Calculated properties

DFT (PBEsol) run on PdTa5 (Cmmm) finished: electronic DOS in a window of about ±0.2 eV centered on the Fermi energy = 0.857 states/eV per atom, shear modulus (VRH average) = 71.57 GPa, Young's modulus (Voigt–Reuss–Hill average) = 193.1 GPa, Hill-averaged Poisson ratio = 0.349, polycrystalline P-wave velocity = 4.339 km s⁻¹, aggregate shear-wave velocity VS = 2.089 km s⁻¹
DFT (PBEsol) run on CSi7 (Cm) finished: electronic DOS in a window of about ±0.2 eV centered on the Fermi energy = 0.069 states/eV per atom
r2SCAN meta-GGA run on OsScLa (P4/nmm) finished: electronic DOS in a window of about ±0.2 eV centered on the Fermi energy = 0.659 states/eV per atom, orientationally averaged unscreened plasma frequency = 3.070 eV, ħω_p,c = 3.432 eV, product of resistivity and electron mean free path along the c direction = 20.15 10⁻¹⁶ Ω m²
AM05 run on Li4CuSi (P4/mmm), on the lattice of Au4CuSi finished: electronic DOS in a window of about ±0.2 eV centered on the Fermi energy = 0.384 states/eV per atom